Within TASK, BiTaLu2O8 (C2) is found to have a conduction-band effective mass of 1.30 m_0.
Sn3SeS5 (R3) was studied in r2SCAN, where its conduction-band effective mass equals 0.42 m_0.